First-principles data

r2SCAN+rVV10 predicts that the reaction Mg-O-H* + LaCp3 → Mg-O-La(C5H5)2* + CpH (next cycle's ligand exchange; following O-H* + MgCp2 → O-Mg(C5H5)* + CpH and then O-Mg(C5H5)* + H2O → O-Mg(OH)* + CpH; the grafted Mg is bonded to two O and one OH of the surface) on α-cristobalite SiO2(101) slab with 4.9 single Si–OH groups per square nanometer of surface (1.63 nm² cell) (remark: this method missed its lab check on barriers; the reference surface relaxed to a lower form; the starting fragment isn't quite the equation's) has a forward barrier from the adsorbed state of 0.45 eV, a barrier height measured from the separated reactants of -1.01 eV, a reverse activation energy relative to the adsorbed products of 0.46 eV and an overall barrier Eb (biggest climb from any state to a downstream state, up to and including desorption) of 0.45 eV.
transition-state theory on RPBE//r2SCAN+rVV10 predicts that the reaction N2H4(g) → N2H3* + H* (dissociative adsorption; N2H3 goes to the In atom and H to the N atom) at two bonded surface atoms (bare In and bare N) on clean InN(10-10) (1.61 nm² cell) (remark: r2SCAN+rVV10 missed its lab check on barriers) has a log10 of the rate coefficient in s⁻¹ for crossing the barrier out of the adsorbed state at 400 °C of 9.2, a log10 of the rate coefficient in s⁻¹ for crossing the barrier out of the adsorbed state at 550 °C of 9.9 and a log10 of the rate coefficient in s⁻¹ for crossing the barrier out of the adsorbed state at 700 °C of 10.5.
CCSD(T)//ωB97X-D3(BJ) predicts that the gas-phase dissociative ionization e⁻ + MoCp(OMe) → MoCp + OCH3⁺ (rearranged) + 2 e⁻ (remark: not checked against measurements) has a 0 K thermochemical limit for the reaction of 12.23 eV.
r2SCAN-D4//rev-vdW-DF2 predicts that solid Sn(tBu)2(OAc)2 (molecular crystal, space group P21/c, 4 formula units per primitive cell) (remark: the same calculation in rev-vdW-DF2 missed its lab check on differences between like compounds) has a heat of sublimation at 298 K of 94.9 kJ mol⁻¹.
r2SCAN with HSE06 band edges gives Rh_Hf in ordered Hf0.5Zr0.5O2 (P2_1) (an ordered alloy, in the growth that favours it most, with chemical potentials relative to the elements of -0.32 eV for Rh and -8.85 eV for Hf) (remark: not checked against measurements) a charge-state +2 formation energy (EF at the VB maximum) of -0.57 eV, a charge-state +1 formation energy (EF at the VB maximum) of 0.22 eV, a charge-state 0 formation energy (EF at the VB maximum) of 1.60 eV, a charge-state -1 formation energy (EF at the VB maximum) of 3.67 eV, a charge-state -2 formation energy (EF at the VB maximum) of 7.31 eV and a charge-state -3 formation energy (EF at the VB maximum) of 11.36 eV.
HSE06 at r2SCAN's lattice gives the Li_Ga-B_Ga associate in GaN (gallium nitride) (charge -1, C1 symmetry, local vibrational mode: the highest of 9) (remark: may lie within the host's longitudinal optical band) a harmonic frequency of 806 1/cm.
HSE06 ΔSCF on r2SCAN+rVV10 geometries predicts that a C atom (in CO2; bonded to 2 O, and to Si of the surface) of reacted CO2 (inserted into a surface Si-Si bond) on silicon (100) surface in the 2×1 reconstruction with one fluorine atom bonded to each dimer atom (coverage 0.85 per nm²) (remark: other products may be lower; less sure, as electrons probably drifted into a level that the hole pulls down) has a C 1s binding energy (referenced to the vacuum level of the adsorbate-free surface, calibrated to one measured line) of 293.97 eV.
RPBE predicts that diffusion of the pair of substitutional Cl and a vacancy on Cu sites along the (112)[1-10] symmetric tilt grain boundary in θ-CuAl2 (remark: not checked against measurements; a path might leave an antisite behind; the defect's lowest form includes an antisite, and might come apart; a lower path may exist) has a lowest-direction migration energy relative to bulk of 1.04 eV and a migration barrier in the easiest direction minus the bulk's, plus the segregation energy of -0.17 eV.
PBEsol predicts that defect-free bcc Mo (pulled normal to (332) at 0 K with the lateral lattice held and no shear, in its smallest cell, which allows no slip, tension positive) has a normal component of stress at 0% extension of -0.2 GPa, a normal component of stress at 3% extension of 11.3 GPa, a normal component of stress at 6% extension of 20.3 GPa, a normal component of stress at 9% extension of 26.9 GPa, a normal component of stress at 12% extension of 32.3 GPa and a normal component of stress at 15% extension of 36.5 GPa.
r²SCAN gives a Ga DB (N_3 back-bonds) with added Br, SiO2 on polar GaN, near-interface (0.7 Å into the GaN from interface 1, the Ga face, (0001), of GaN against SiO2) (remark: one site in one model; the site was built around H, so may be tight; a lower structure may be missing; the passivant doesn't stay bonded at the defect; the defect moves or rebonds away from this site; not checked against measurements) an Eb(Br) at constant q = 0 (vs. free Br atom, Eb > 0 means bound) of 3.20 eV, an Eb(Br) at constant q = -1 (vs. free Br atom, Eb > 0 means bound) of 3.38 eV, an Eb vs. free Br atom (EF = Ev + Eg/2 in GaN, > 0 if bound) of 2.07 eV and an Eb vs. free Br atom (EF = Ec of GaN, > 0 if bound) of 3.20 eV.
RPBE on r2SCAN geometries predicts that Ti on Ni's site in amorphous Ni50Ta50 (mean over sites) (remark: not checked against measurements; a learned potential made the glass; some hops end in hardly any well; only 1 site gave a value; sites were chosen for an easy hop of the host's atom) has a migration barrier into a neighboring Ni vacancy of 2.59 eV.
B3LYP-D4/C-PCM with 12 explicit outer waters predicts that aqueous [Cd(C2H5O7P2)(H2O)4]⁻ (octahedral, singlet, ligand bound by 2 phosphoryl O, protonated at alcohol O and phosphoryl O; ligand, in any protonation state: 1-hydroxyethane-1,1-diphosphonate) has an average Cd–O(phosphoryl) bond length of 2.300 angstrom, an average cadmium–water bond length of 2.360 angstrom, a number of hydrogen bonds donated to outer-sphere water molecules of 6 and a number of hydrogen bonds accepted from outer-sphere water molecules of 10.
HSE06 ΔSCF on r2SCAN+rVV10 geometries predicts that an N atom (in C6H18N3Sn; bonded to 2 C and Sn, and to Hf of the surface; one of 2 alike) of the adsorbed product of the step Sn(NMe2)4 → Sn(NMe2)3* + NMe2* on bare monoclinic HfO2(-111) (coverage 0.76 per nm²) (remark: its lab check passed, but had no case like this; the product may have lower forms) has a N 1s binding energy (referenced to the vacuum level of the adsorbate-free surface, calibrated to one measured line) of 404.12 eV.
r2SCAN+rVV10 gives a surface O atom (bonded to H and Zn, and to Sn of the adsorbate; 0.7 Å above the adsorbate-free surface's top heavy atom) beside the adsorbed product of the step O-H* + Sn(OMe)4 → O-Sn(OMe)3* + MeOH on hydroxylated w-ZnO(0001) with a bridging OH coverage of 5.6 nm⁻² (coverage 0.92 per nm²) (remark: the slab has an unscreened polarization field; the product may have lower forms) an O–H bond length of 0.97 angstrom, an O–Zn bond length of 2.04 angstrom and an interatomic distance of the O-Sn bond (substrate to adsorbate) of 2.09 angstrom.
HSE06 gives interstitial O near the interface of Al2O3 on cation-terminated In0.5Ga0.5As(001) (0.7 Å into the In0.5Ga0.5As from interface 2, the lower cation-terminated (001) face of In0.5Ga0.5As against Al2O3, bonded to 1 As + 1 In at charge +2, bonded to 1 Al + 1 Ga + 1 In at charge -2) (remark: one site in one model; a metastable level; includes a wider rearrangement of the stack; the defect moves or rebonds away from this site; not converged with the cell's size; a charge may be bound only by the small cell; its depth differs with its charge; this method missed its lab check; includes rebonding) an ε_vert(-1→-2) − E_VBM(In0.5Ga0.5As) of 0.81 eV, a relaxation energy after the vertical transition from charge -1 to -2 of 0.75 eV and a 1D configuration coordinate offset ΔQ, charge states -1/-2 of 5.5 amu^½ Å.
DD-r2SCAN gives the H_i-Si_Al associate in α-Al2O3 (net spin 0 μB at charge 0 and 1 μB at charge -1) (remark: such values missed their lab check) a vertical emission energy for recombination of a conduction band electron with the defect in charge state 0 of 0.67 eV, a vertical optical transition energy for electron ionization at q = -1 of 4.57 eV, a vertical transition energy for radiative hole capture, initial charge state -1 of 5.58 eV and a vertical absorption energy for exciting a valence band electron to the defect at charge 0 of 9.47 eV.
r2SCAN+rVV10 gives polar orthorhombic ZrO2 (space group 29) with cation-site Pr at 12.5% and compensating O vacancies on 3.12% of the O sublattice (stress-free, one quasi-random Zr28Pr4O62 cell) (remark: the polar phase is strongly distorted) a mean static dielectric constant at fixed strain of 29.9, a static dielectric tensor component ε11 at fixed strain, with 1 along the long axis a of 23.3, a clamped static relative permittivity along b of 30.5 and a κ along the polar axis c (static, fixed strain) of 35.9.
ωB97M-V//r2SCAN+rVV10 predicts that the reaction Zn(PEt3)* + 2 Cl* → Zn vacancy + ZnCl2(PEt3)(g) at a top Zn atom (originally bonded to 4 Cl) on delta-ZnCl2 (100) (1.82 nm² cell) (remark: not checked against measurements) has an energy change on desorption of the etch product of 2.64 eV.
r²SCAN gives vacancy-assisted osmium migration in hexagonal NbN (niobium nitride) (P-6m2) (on Nb's site, paired with a vacancy of Nb) a QTAIM (Bader) net atomic charge of Os at the saddle point of 0.60 e, a magnetic moment of Os at the transition state of 0.62 Bohr magnetons, a transition-state relaxation volume of -2.4 Å³, a minimum Os-N distance at the transition state of 2.15 angstrom and a minimum Os-Nb distance at the transition state of 2.74 angstrom.
ωB97M-V/SMD//B3LYP-D4 predicts that HF2⁻-induced splitting of Ge(OH)3-OGe(OH)3 (GeO2 model cluster) at its Ge–O bond under aqueous conditions (6 further explicit waters, etchant at 1 mol/L, associative path) (remark: this method missed its lab check) has an electronic energy of the entrance-channel complex relative to the separated-reactant asymptote of -66.8 kJ mol⁻¹, a ΔE_elec of TS1 (Ge-F formation) vs. separated reactants of -52.9 kJ mol⁻¹, a ΔE_elec of the first intermediate (adduct) vs. separated reactants of -79.9 kJ mol⁻¹, an electronic energy ΔE of the second TS (transfer of H) measured from the separated reactants of -60.9 kJ mol⁻¹, a ΔE_elec of INT2 (adduct) vs. separated reactants of -67.6 kJ mol⁻¹ and a ΔE_elec of the product complex vs. separated reactants of -104.8 kJ mol⁻¹.
RPBE//rev-vdW-DF2 predicts that the surface reaction SiH2F_ads → SiHF_ads + H_ads on single-crystal Pt(111) (remark: the saddle is mainly another motion than the bond's breaking) has an activation barrier relative to the adsorbed reactant of 0.04 eV.
HSE06 on r2SCAN geometries gives an O atom (bonded to 1 Ga and 3 Zn; 3.34 Å from the defect) at an O vacancy with one H 2.7 Å away (charge -1; as H on metal; the missing O was bonded to 1 In, 1 Ga and 1 Zn; the metals nearest to the vacant site are Ga at 1.6 Å, Zn at 1.7 Å, In at 2.3 Å, Zn at 3.2 Å and Zn at 3.7 Å) in amorphous mixed oxide of indium, gallium and zinc in the atomic proportions 5:1:6 (remark: such values missed their lab check; a learned potential made the glass; it may ionize in a larger cell; metals trap two of the electrons, and in HSE06 such forms are almost never as stable as charge +1) a C_Q (e²qQ/h) of ¹⁷O of -2.87 MHz.
r²SCAN predicts that an added nitrogen atom in amorphous Ta50N32O18 (in one cell, at the most stable site, with nearby atoms Ta 2.06, Ta 2.11, Ta 2.14, Ta 2.20 Å away, without zero-point energy) (remark: not checked against measurements; a cell of the glass isn't fully settled; a most stable site has a host atom moved to another place, and a lower one may have been missed; a learned potential made the glass) has an E_sol (most stable site, per atom, vs. N2 gas) of -2.59 eV.
RPBE//r2SCAN+rVV10 predicts that the removal of one surface atom as Ag(g) on silver (111) surface, bare before adsorption, with 10.4 × 10¹⁴ S atoms/cm² adsorbed (0.86 nm² cell) (remark: not checked against measurements; a rebuilt layer, which a real surface needn't reach; an upper bound) has a minimum removal energy over the sites sampled, any ligands coming from the surface of 2.14 eV.